Calculations on the C–Si complex (CO–SiHf) in monoclinic HfO$_2$ (S = 1/2 center of charge -1 and roughly C1 symmetry, on the O site coordinated by 4 Hf at 2.20 Å on average) with PBEsol on HSE06 geometries (remark: this charge is never the stable one) yield a net spin on all the C atoms of 0.66 electrons, a net spin on all the Hf atoms of 0.11 electrons, a net spin on all the O atoms of 0.23 electrons and a net spin on all the Si atoms of 0.00 electrons.

Calculations on the reaction Ni(dmap)2* → Ni(CH3N(CH3)CHCH(CH3)O)(dmap)* + H* on Ni/Si-terminated NiSi(111) precovered with 2.6 H per nm² (1.54 nm² cell, dmap: 1-dimethylamino-2-propoxide) with rev-vdW-DF2 (remark: further bonds break past the saddle) yield a C-H distance in the transition state (breaking bond) of 2.07 Å, a magnitude of the transition state's imaginary frequency (rigid slab) of 642 cm-1, a net Bader charge on the adsorbate in the transition state of -2.07 e and a zero-point correction to the forward barrier of -0.24 eV.

With r²SCAN+rVV10, we obtain for fluorinated anatase TiO$_2$(101) with 5.2 terminal and 5.2 bridging F per nm², after replacement of 3.4 O per nm² by 2 F each (periodic surface cell, 1.16 nm² in area) (remark: a rebuilt layer, which a real surface needn't reach) a mean Bader charge before the modification (lifted surface Ti bonded to 2 F of the added atoms) of 2.42 e, a mean Bader charge after the modification (lifted surface Ti bonded to 2 F of the added atoms) of 2.48 e, a mean length of the intact back bonds to F before the modification (lifted surface Ti bonded to 2 F of the added atoms) of 1.991 Å and a mean length of the intact back bonds to F after the modification (lifted surface Ti bonded to 2 F of the added atoms) of 2.061 Å.

With hybrid DFT (HSE06), we obtain for C on Si's site near the interface of SiO2 on 4H-SiC(11-20) (2.0 Å into the amorphous SiO2 from interface 2, at a site bonded to 1 C + 3 O) (remark: one site in one model; one charge is only metastable; includes a wider rearrangement of the stack; not converged with the cell's size; its depth differs with its charge; this method missed its lab check) a transition level above valence band of amorphous SiO2 (-1/-2) of 5.30 eV and a transition level below conduction band of amorphous SiO2 (-1/-2) of 2.18 eV.